MACE-MPA-0 (machine-learned potential) predicts that AgZn [P4/mmm] (started as P4/mmm) (remark: doubtful) has a bulk modulus K of 87 GPa.
DFT (PBE) gives KAuO$_2$ (potassium aurate(III)) [Cmcm] (remark: doubtful: the k-points may have missed a band edge, or a crossing of bands) a m$_e$* of 1.25 m0.